DFT results

Calculations on Sr₂ZnSbN (P2₁/m, #11) with HSE06 with spin–orbit coupling yield an intrinsic carrier concentration at 600 K of 4.4e+15 per cm³ and an intrinsic carrier concentration at 900 K of 2.2e+17 per cm³.

With HSE06 with spin–orbit coupling, we obtain for Sr₂AuP (P2₁/m, #11) an intrinsic carrier concentration at 600 K of 1.2e+15 per cm³ and an intrinsic carrier concentration at 900 K of 1.2e+17 per cm³.

With HSE06 with spin–orbit coupling, we obtain for TlGaSe₂ (I4/mcm, #140) an intrinsic carrier concentration at 600 K of 3.2e+16 per cm³ and an intrinsic carrier concentration at 900 K of 6e+17 per cm³.

Calculations on Ba₂Mg₂P₃ (C2/m, #12) with r²SCAN with spin–orbit coupling (remark: The undoped crystal's own electrons and holes change the coefficient by 10 μV/K or more up to 10¹⁸ per cm³ at 600 K and up to 10¹⁹ at 900 K, and the second set's often at heavier doping and lower temperature too. Those values, of which some even have their sign reversed, hang on the gap, and on giving electrons and holes the same relaxation time. r2SCAN usually makes a gap too narrow. HSE06 gives these bands a gap of 0.94 eV) yield an intrinsic carrier concentration at 300 K of 4.6e+14 per cm³, an intrinsic carrier concentration at 600 K of 4e+17 per cm³ and an intrinsic carrier concentration at 900 K of 4.8e+18 per cm³.

Calculations on La2CuSbS5 (Ima2) with r²SCAN with spin–orbit coupling yield an intrinsic carrier concentration at 900 K of 1.5e+16 per cm³.

Calculations on Ba₂RhTeO₆ (R3̄m, #166) with r²SCAN with spin–orbit coupling (remark: The undoped crystal's own electrons and holes change the coefficient by 10 μV/K or more up to 10¹⁸ per cm³ at 900 K, and the second set's often at heavier doping and lower temperature too. Those values hang on the gap, and on giving electrons and holes the same relaxation time. r2SCAN usually makes a gap too narrow. HSE06 gives these bands a gap of 1.47 eV) yield an intrinsic carrier concentration at 600 K of 4.6e+16 per cm³ and an intrinsic carrier concentration at 900 K of 1.3e+18 per cm³.

With r²SCAN with spin–orbit coupling, we obtain for chalcopyrite BeSiAs₂ an intrinsic carrier concentration at 600 K of 3.8e+14 per cm³ and an intrinsic carrier concentration at 900 K of 4.3e+16 per cm³.

With r²SCAN with spin–orbit coupling, we obtain for PtSe (P4₂/mmc, #131) (remark: The undoped crystal's own electrons and holes change the coefficient by 10 μV/K or more up to 10¹⁸ per cm³ at 300 K, up to 10¹⁹ at 600 K and up to 10²⁰ at 900 K, and the second set's often at heavier doping and lower temperature too. Those values hang on the gap, and on giving electrons and holes the same relaxation time. r2SCAN usually makes a gap too narrow. HSE06 gives these bands a gap of 1.07 eV) an intrinsic carrier concentration at 300 K of 1.8e+17 per cm³, an intrinsic carrier concentration at 600 K of 8.8e+18 per cm³ and an intrinsic carrier concentration at 900 K of 4.1e+19 per cm³.

Calculations on orthorhombic ZnSb (Pbca, #61) with HSE06 with spin–orbit coupling yield an intrinsic carrier concentration at 300 K of 1.6e+14 per cm³, an intrinsic carrier concentration at 600 K of 1.2e+17 per cm³ and an intrinsic carrier concentration at 900 K of 1.6e+18 per cm³.

With HSE06 with spin–orbit coupling, we obtain for rocksalt CaTe (Fm3̄m, #225) an intrinsic carrier concentration at 900 K of 2.8e+14 per cm³.

With r²SCAN with spin–orbit coupling, we obtain for LaBi₅O₉ (Cm, #8) (remark: The undoped crystal's own electrons and holes change the coefficient by 10 μV/K or more up to 10¹⁸ per cm³ at 900 K, and the second set's often at heavier doping and lower temperature too. Those values hang on the gap, and on giving electrons and holes the same relaxation time. r2SCAN usually makes a gap too narrow. HSE06 gives these bands a gap of 2.06 eV) an intrinsic carrier concentration at 900 K of 4.3e+16 per cm³.

With r²SCAN with spin–orbit coupling, we obtain for La₃Au₃Sb₄ (I4̄3d, #220) (remark: The undoped crystal's own electrons and holes change the coefficient by 10 μV/K or more up to 10¹⁸ per cm³ at 600 K and up to 10¹⁹ at 900 K, and the second set's often at heavier doping and lower temperature too. Those values, of which some even have their sign reversed, hang on the gap, and on giving electrons and holes the same relaxation time. r2SCAN usually makes a gap too narrow. HSE06 gives these bands a gap of 0.77 eV) an intrinsic carrier concentration at 600 K of 2.4e+17 per cm³ and an intrinsic carrier concentration at 900 K of 4.3e+18 per cm³.

With r²SCAN with spin–orbit coupling, we obtain for NaBeSb (P6₃/mmc, #194) (remark: The undoped crystal's own electrons and holes change the coefficient by 10 μV/K or more up to 10¹⁸ per cm³ at 900 K, and the second set's often at heavier doping and lower temperature too. Those values hang on the gap, and on giving electrons and holes the same relaxation time. r2SCAN usually makes a gap too narrow. HSE06 gives these bands a gap of 1.28 eV) an intrinsic carrier concentration at 600 K of 4.6e+15 per cm³ and an intrinsic carrier concentration at 900 K of 2.5e+17 per cm³.

Calculations on Bi₂S₃ (R3̄m, #166) with HSE06 with spin–orbit coupling yield an intrinsic carrier concentration at 300 K of 4.5e+13 per cm³, an intrinsic carrier concentration at 600 K of 7.3e+16 per cm³ and an intrinsic carrier concentration at 900 K of 1.4e+18 per cm³.

Calculations on BaMg₄Ge₃ (P4/mmm, #123) with HSE06 with spin–orbit coupling yield an intrinsic carrier concentration at 300 K of 7.6e+19 per cm³, an intrinsic carrier concentration at 600 K of 1.1e+20 per cm³ and an intrinsic carrier concentration at 900 K of 1.5e+20 per cm³.

Calculations on Ca₅Al₂Sb₆ (Pbam, #55) with HSE06 with spin–orbit coupling yield an intrinsic carrier concentration at 300 K of 5.9e+14 per cm³, an intrinsic carrier concentration at 600 K of 3.7e+17 per cm³ and an intrinsic carrier concentration at 900 K of 4.1e+18 per cm³.

Calculations on CuSnSbSe3 (P21/m) with r²SCAN with spin–orbit coupling (remark: The undoped crystal's own electrons and holes change the coefficient by 10 μV/K or more up to 10¹⁹ per cm³ at 600 K and up to 10²⁰ at 900 K, and the second set's often at heavier doping and lower temperature too. Those values, of which some even have their sign reversed, hang on the gap, and on giving electrons and holes the same relaxation time. r2SCAN usually makes a gap too narrow. HSE06 gives these bands a gap of 0.66 eV) yield an intrinsic carrier concentration at 300 K of 8.9e+15 per cm³, an intrinsic carrier concentration at 600 K of 1.9e+18 per cm³ and an intrinsic carrier concentration at 900 K of 1.5e+19 per cm³.

Calculations on HfSe2 (R-3m) with HSE06 with spin–orbit coupling yield an intrinsic carrier concentration at 600 K of 1.8e+16 per cm³ and an intrinsic carrier concentration at 900 K of 5.5e+17 per cm³.

Calculations on SrSn₄Te₅ (Immm, #71) with r²SCAN with spin–orbit coupling (remark: The undoped crystal's own electrons and holes change the coefficient by 10 μV/K or more up to 10¹⁸ per cm³ at 600 K and up to 10¹⁹ at 900 K, and the second set's often at heavier doping and lower temperature too. Those values hang on the gap, and on giving electrons and holes the same relaxation time. r2SCAN usually makes a gap too narrow. HSE06 gives these bands a gap of 0.48 eV) yield an intrinsic carrier concentration at 300 K of 3e+15 per cm³, an intrinsic carrier concentration at 600 K of 4e+17 per cm³ and an intrinsic carrier concentration at 900 K of 4e+18 per cm³.

Calculations on Li4Sr3Sb4 (Immm) with HSE06 with spin–orbit coupling yield an intrinsic carrier concentration at 300 K of 5.4e+19 per cm³, an intrinsic carrier concentration at 600 K of 8.5e+19 per cm³ and an intrinsic carrier concentration at 900 K of 1.3e+20 per cm³.

Calculations on Ag₂ZrTe₃ (C2/m, #12) with r²SCAN with spin–orbit coupling (remark: The undoped crystal's own electrons and holes change the coefficient by 10 μV/K or more up to 10¹⁹ per cm³ at 600 K and up to 10²⁰ at 900 K, and the second set's often at heavier doping and lower temperature too. Those values hang on the gap, and on giving electrons and holes the same relaxation time. r2SCAN usually makes a gap too narrow. HSE06 gives these bands a gap of 0.77 eV) yield an intrinsic carrier concentration at 300 K of 3.9e+15 per cm³, an intrinsic carrier concentration at 600 K of 1.3e+18 per cm³ and an intrinsic carrier concentration at 900 K of 1.1e+19 per cm³.

Calculations on Cd₂Si₂As₃P (C2, #5) with r²SCAN with spin–orbit coupling yield an intrinsic carrier concentration at 900 K of 8e+15 per cm³.

With r²SCAN with spin–orbit coupling, we obtain for AgTeO₃ (P2₁/m, #11) an intrinsic carrier concentration at 900 K of 1.6e+16 per cm³.

Calculations on iridarsenite (IrAs2) (P21/c) with HSE06 with spin–orbit coupling yield an intrinsic carrier concentration at 600 K of 4.9e+14 per cm³ and an intrinsic carrier concentration at 900 K of 7.7e+16 per cm³.